Computed values

1. hexagonal ordered AlSe0.5S0.5 in P-6m2, P substituting for Se, substitution level 1/18: revTPSS calculated widest band gap in the vicinity of the Fermi level 0.837 eV, calculated energy of the lowest unoccupied state relative to the highest occupied state 0.172 eV
2. BiSb3Se6, Sn substituting for Sb (site 1 of 3) in a sheet, substitution level 1/6: GGA-PBEsol work function 5.2 eV